DFT results

Compound	Space group	Case	Method	Result
NaC4N3	P-1	P substituting for N (site 1 of 3), 1 in 18	HSE06	cell length a 3.831 Å; unit cell dimension b 7.767 Å; cell parameter along the c axis 9.429 Å; average distance from the dopant atom to the nearest neighboring atom 1.543 Å; relative change in mean atomic volume 2.033 %
A15 Nb3Si	Pm-3n	Hf substituting for Nb, 1 in 24	r2SCAN	cell length a 5.110 Å; doped-site bond distance d_avg, averaged over the 14 nearest neighbours 2.993 Å; relative change in mean atomic volume 0.658 %
ordered Cd₀.₁₂₅Zn₀.₈₇₅S₀.₇₅Te₀.₂₅	P3m1	-	HSE06	cell length a 4.004 Å; cell parameter along the c axis 26.26 Å
Sc₄PtCu₂Al	R3̄m	-	r2SCAN	cell length a 4.640 Å; cell parameter along the c axis 22.93 Å; mass density 6.164 g/cm^3; ⟨dNN⟩ 2.775 Å; minimum atomic pair distance r_min 2.731 Å
Ti₂Si₃C₅	I4̄m2	Ge atom occupying a C lattice site (next to 2 Si and 2 Ti), 1 out of 25	HSE06	cell length a 3.174 Å; cell parameter along the c axis 23.07 Å; doped-site bond distance d_avg, averaged over the 4 nearest neighbours 2.341 Å; relative change in mean atomic volume 2.542 %
Cr4InGeC2	P-6m2	-	r2SCAN	cell length a 2.940 Å; cell parameter along the c axis 12.46 Å
HfTa5Mo6	Immm	-	r2SCAN	cell length a 4.565 Å; unit cell dimension b 6.461 Å; cell parameter along the c axis 13.71 Å; mass density 13.62 g/cm^3; ⟨dNN⟩ 2.776 Å; minimum atomic pair distance r_min 2.767 Å
SrRh₂Sn₂	Cmme	In atom occupying a Sn lattice site (5-fold site), 1 out of 12	r2SCAN	cell length a 6.444 Å; unit cell dimension b 6.456 Å; cell parameter along the c axis 10.68 Å; doped-site bond distance d_avg, averaged over the 5 nearest neighbours 2.679 Å; relative change in mean atomic volume 0.228 %